DFT results

With DFT (r2SCAN), we obtain for RbTlO (space group #160) a crystal density of 6.979 g/cm3, a mean NN distance of 2.563 angstrom, an a of 3.678 angstrom, a cell parameter along the c axis of 18.63 angstrom and a mean O-site bond distance (CN = 6) of 2.602 angstrom.

Calculations on MoTaW₄ (space group #65) with DFT (r2SCAN) yield a crystal density of 17.36 g/cm3, a mean NN distance of 2.746 angstrom, an a of 4.507 angstrom, a cell parameter along the b axis of 9.558 angstrom, a cell parameter along the c axis of 4.496 angstrom and a mean Mo-site bond distance (CN = 8) of 2.767 angstrom.